[r2SCAN+rVV10//rev-vdW-DF2] reaction Ni(PF3)* → Ni* + PF3* on Ni-terminated δ-Ni2Si(100) (axes b < a < c) precovered with 8.6 SiCl per nm², periodic surface cell of 1.05 square nanometres (remark: the same calculation in rev-vdW-DF2 missed its lab check on clean surfaces' barriers; the layer rearranges into a higher form than its reference, and a lower one may exist; the layer has a lower arrangement that the search missed): Ea from the adsorbed reactant = 0.48 eV
[r2SCAN+rVV10 on rescaled rev-vdW-DF2 geometries] S in-diffusion at Si/Ti-terminated Ti5Si3(0001), S at 2.1 at./nm², from its strongest binding site on the surface to its strongest within 2.15 Å below it (remark: not checked against measurements; the slab may have a lower magnetic state): overall classical barrier height (ZPE excluded) = 3.20 eV
[r2SCAN + one-dimensional multiphonon theory with HSE06 coupling] hexagonal La2O3 (P-3m1), Ti on La's site, net spin 1 μB at charge 0 and 0 μB at charge -1, in a metastable form at charge -1 (remark: from an extrapolated curve; such values missed their lab check badly, and real capture can be far faster): electron capture cross-section σn at 300 K via direct multiphonon emission, defect charge q = 0 before capture = 3.8e-17 cm²
[r2SCAN] InGaZnO4 (R3m) with B on 6.25% of the Zn sites (7.7×10²⁰ cm⁻³), crystal with Ga and Zn in separate layers, periodic array of neutral dopants, at the undoped r2SCAN lattice, site symmetry m, no spin-orbit coupling (remark: not checked against measurements; another form is close in energy, and other methods may prefer it): Fermi energy above the conduction band edge for jellium doping of the pure host to the same electron density = 1.003 eV
[r2SCAN+rVV10] NaCl-type GaN with 12.5% Be and 12.5% Ti substitution on the cation sublattice, 0 GPa, Ga36Be6Ti6N48 quasirandom supercell, single configuration: CN_eff(Ga) = 5.8, mean bond distance of Ga to its bonded neighbours = 2.092 angstrom, CN_eff(Ti) = 5.0, mean bond distance of Ti to its bonded neighbours = 2.035 angstrom, CN_eff(Be) = 3.0, mean bond distance of Be to its bonded neighbours = 1.721 angstrom
[HSE06+D3(BJ)//r2SCAN+rVV10] lone Mg adatom on an octahedrally coordinated (1T) SnS2 monolayer (remark: the same calculation in r2SCAN+rVV10 missed its lab check on metal adatoms): E_ads (vs. isolated atom, negative = bound) = -2.378 eV
[r2SCAN] CaF2 (Fm-3m, cubic), migration of the Zn_Ca–Va_Ca pair, path: the lowest for long-range travel, charge -2 (remark: a rival form or path lies close; not checked against measurements): volume of migration, defined as +∂Em/∂p = 12.6 Å³, strain derivative of the migration barrier for biaxial strain in the (001) plane (tensile positive), minimum over orientations = -174 meV/%, maximum ∂Em/∂ε_biax over orientations, (001) plane, tensile strain positive = -20 meV/%, lowest (signed) strain coefficient of the migration energy among orientations, under uniaxial tension along [110] = -74 meV/%, largest (most positive) strain coefficient of the migration energy among orientations, under uniaxial tension along [110] = 49 meV/%
[RPBE] P diffusion along the coherent interface of Rh(111) with Ru(0001), heterointerface cell of 1:1 surface cells at 0°, Ru lattice strained to fit by -0.6% and -0.6% (remark: the same calculation in r2SCAN missed its lab check; an idealized interface): activation enthalpy of diffusion in the [-101] direction, including any defect formation enthalpy = 1.78 eV, activation enthalpy of diffusion in the [1-21] direction, including any defect formation enthalpy = 1.78 eV, minimum activation energy over directions, referenced to bulk diffusion = -0.12 eV, minimum Qgb plus segregation energy, relative to lattice diffusion = -0.16 eV
[r2SCAN on r2SCAN+rVV10 geometries] hydroxylated bixbyite In2O3(111), with 3.4 bridging OH per nm², surface In atom (bonded to 5 O; 1.5 Å below the adsorbate-free surface's top heavy atom) beside the adsorbed product of the step O-Sn(NMe2)3* + H2O → O-Sn(NMe2)2(OH)* + HNMe2 (earlier: Sn(NMe2)4 binds at O-H and loses NMe2 as HNMe2), coverage 0.56 per nm² (remark: the product may have lower forms): ground-state Bader charge of In = 1.88 e, atoms-in-molecules (AIM) charge on In with the core vacancy present and its charge counted = 2.28 e
[HISS + one-dimensional multiphonon theory with HSE06 coupling] ZnGaInO4 (P2/m, monoclinic), (Va_Zn–Ga_Zn) defect complex, ordered cations, spin moment of 1 μB in the 0 charge state and 0 μB in the -1 charge state (remark: one charge is never the lowest (negative U); from an extrapolated curve; near or past the s-wave limit, so it only shows fast capture; such values missed their lab check badly, and real capture can be far faster): direct NMP hole capture cross section, 300 K, charge state -1 = 8.2e-14 cm²
[HISS] SiO2 on Si0.75Ge0.25(001) strained to Si, Si dangling bond (backed by two Si and one Ge, a centre of the Pb family) with added NH2 near the interface, 0.9 Å into the Si0.75Ge0.25 from interface 1 (remark: one site in one model; the site was built around H, so may be tight; a lower structure may be missing; not checked against measurements): passivation reaction energy (exothermic negative), exchanging atoms with N2 and H2 gas molecules, Fermi level at mid-gap of Si0.75Ge0.25 = -2.45 eV, passivation reaction energy (negative if exothermic) from NH3, releasing 1/2 H2, Fermi level at mid-gap of Si0.75Ge0.25 = -1.22 eV
[HSE06] a Ge vacancy near the interface of HfO2/SiO2 on Si0.75Ge0.25(001) strained to Si, 7.3 Å into the Si0.75Ge0.25 from interface 4, the lower (001) face of Si0.75Ge0.25 against SiO2, at a site bonded to 1 Ge + 3 Si (remark: one site in one model; the defect moves or rebonds away from this site; not converged with the cell's size; this method missed its lab check): (0/-1) charge transition level above the VBM of Si0.75Ge0.25 = 0.28 eV, E_CBM(Si0.75Ge0.25) − ε(0/-1) = 0.63 eV, 0/-1 trap level above the valence band edge of amorphous HfO2 = 3.76 eV, conduction band minimum of amorphous HfO2 minus the (0/-1) charge transition level = 1.80 eV, 0/-1 trap level above the valence band edge of amorphous SiO2 = 4.32 eV, conduction band minimum of amorphous SiO2 minus the (0/-1) charge transition level = 3.15 eV
[ωB97M-V/SMD//B3LYP-D4] aqueous-phase H3PO4 attack cleaving the Ge–N linkage of the GeF3-NH2 cluster representing an oxidized germanium nitride surface, associative attack at 1 molar etchant, with 3 more water molecules included explicitly (remark: this method missed its lab check; the change with temperature is unreliable): Gibbs energy of activation at 80 °C taken as the largest increase from the reactants or any preceding minimum = 91.2 kJ/mol, base-10 logarithm of the per-bond Eyring rate in s⁻¹ at 80 °C and an etchant concentration of 1 mol L⁻¹ = -0.6, Gibbs energy of activation at 160 °C taken as the largest increase from the reactants or any preceding minimum = 91.9 kJ/mol, base-10 logarithm of the per-bond Eyring rate in s⁻¹ at 160 °C and an etchant concentration of 1 mol L⁻¹ = 1.9
[BEEF-vdW on rescaled rev-vdW-DF2 geometries] layer of atomic F on the Si-terminated tetragonal WSi2(112) surface, 9.7 fluorine atoms per square nanometer (remark: the same calculation in rev-vdW-DF2 missed its lab check on pure metals; metastable, as a structure with another adatom moved lies lower): reaction energy per F atom for HF(g) → F* + ½ H2(g), negative if exothermic = -1.25 eV
[r2SCAN] amorphous In-Ga-Zn oxide (In:Ga:Zn = 10:1:1), In atom (bonded to 6 O; 3.49 Å from the defect) at interstitial H (charge -1; as H on metal; nearest metals In at 1.8 Å, Zn at 2.7 Å, In at 2.9 Å, In at 3.3 Å and Ga at 3.3 Å) (remark: not checked against measurements; a learned potential made the glass; the structure isn't a minimum in HSE06; usually not the lowest form at this charge; without the cell's charged background, about 0.2 eV higher per unit of positive charge; with the core hole its sign may differ): ΔEB(In 1s, initial state) with respect to the pristine-film In average = 0.22 eV, In 1s binding energy shift in the initial-state approximation, relative to the same atom without the defect = 0.01 eV
[r2SCAN+rVV10 on rescaled r2SCAN geometries] AlOs (Pm-3m, cubic), I hopping between interstitial positions, in its equilibrium configuration I kicks out a host Al atom and occupies its site (remark: not checked against measurements; the lowest interstitial has a host atom off its site, which may take a high barrier to reach; the small cell strains the interstitial, raising its energy; the small cell strains the saddle, raising its energy; reaching this path from the most stable site may cost more): migration energy for three-dimensional diffusion excluding zero-point energy = 1.24 eV, Em for 3D diffusion (incl. r2SCAN ZPE) = 1.24 eV
[PBEsol] a single Fe adatom at a close-packed step of Cu(100) (remark: the same calculation in r2SCAN+rVV10 missed its lab check on metal adatoms): Ead at the lower side of the step edge (isolated-atom reference, negative = stable) = -4.104 eV
[r2SCAN+rVV10] isolated slab with 6 metal-atom layers built from bulk P21/c HfO2 in the (-111) orientation, H2O coverage of 2 per 44 Å² on each side (remark: not checked against measurements): diagonal component of the surface stress tensor along the 6.69 Å cell edge (tension positive) = 1.80 N/m, surface stress component perpendicular to the 6.69 Å axis (positive in tension) = 2.11 N/m, surface shear stress magnitude along the 6.69 Å cell vector = 0.68 N/m
[transition-state theory with Eckart tunneling on PBE0-D3(BJ)//ωB97X-D3(BJ)] the gas-phase ligand exchange Pt(CH2CHCH2)2 + SiH3N(CH3)2 → Pt(CH2CHCH2)(N(CH3)2) + SiH3CH2CHCH2 (remark: not checked against measurements): log₁₀ of the rate coefficient in cm³ molecule⁻¹ s⁻¹ at 100 °C in the high-pressure limit = -29.2, log₁₀ of the rate coefficient in cm³ molecule⁻¹ s⁻¹ at 200 °C in the high-pressure limit = -26.5, log₁₀ of the rate coefficient in cm³ molecule⁻¹ s⁻¹ at 300 °C in the high-pressure limit = -24.7, log₁₀ of the rate coefficient in cm³ molecule⁻¹ s⁻¹ at 400 °C in the high-pressure limit = -23.5
[rev-vdW-DF2] atomic O adsorbed on Ir(211) precovered with 9.1 CO per nm², 1.09 nm² cell (remark: this method missed its lab check on clean surfaces): formation energy referenced to gas-phase H2O and H2 = 1.02 eV, coverage-induced change in adsorption energy from the clean surface (positive if weaker) = 1.23 eV
[r2SCAN] amorphous In-Ga oxide (In:Ga = 3:1), O atom (bonded to 3 In; 2.65 Å from the defect) at an O vacancy (charge +2; the missing O was bonded to 4 In; nearest metals In at 2.1 Å, In at 2.2 Å, In at 2.4 Å, In at 2.6 Å and In at 3.5 Å) (remark: such values missed their lab check; a learned potential made the glass; the structure isn't a minimum in HSE06): oxygen-17 quadrupolar coupling C_Q = 4.41 MHz, asymmetry parameter of the nuclear quadrupole interaction = 0.74
[r2SCAN+rVV10] one adsorbed Ni atom on a (111)-oriented Ag substrate compressed by 1.5% along both in-plane directions: shortest interatomic distance to Ag at the top of the lowest hopping barrier = 2.48 angstrom, perpendicular height at the transition state for the most favourable hop, referenced to the clean surface's highest atom = 1.86 angstrom, Bader charge in the transition state (TS) of the easiest hop = 0.13 e, adatom spin moment magnitude (Hirshfeld) at the lowest-barrier hopping saddle point = 1.10 Bohr magnetons
[r2SCAN+rVV10] layered hexagonal (held flat) Zn0.67Mg0.33O with Hf on 4.17% of the cation sites and compensating vacancies on 4.17% of the cation sites, stress-free, one quasi-random Zn28Mg16Hf2O48 cell: CN_eff(Zn) = 4.5, mean bond distance of Zn to its bonded neighbours = 2.030 angstrom, CN_eff(Mg) = 4.6, mean bond distance of Mg to its bonded neighbours = 2.022 angstrom, CN_eff(Hf) = 4.7, mean bond distance of Hf to its bonded neighbours = 2.012 angstrom
[TASK on r2SCAN geometries] AlN in the P63mc structure containing 6.7×10²⁰ carbon impurities per cubic centimeter on 1.39% of the aluminum lattice positions, periodic array of neutral dopants, undoped r2SCAN lattice, site symmetry m, no SOC (remark: not checked against measurements; another form is close in energy, and other methods may prefer it): computed average energy of the lowest minority-spin dopant band in the gap above the VB edge = 1.00 eV, computed lowest minority-spin in-gap impurity band, lower edge relative to the valence band maximum = 0.99 eV, computed minority-spin lowest impurity band in the gap, top above the valence band maximum = 1.01 eV, occupied fraction of the lowest minority-spin defect band inside the band gap = 100 %, PDOS weight on C of the lowest minority-spin in-gap impurity state = 0.0 %, fraction of the lowest minority-spin in-gap impurity band localized on the neighbors of C = 69 %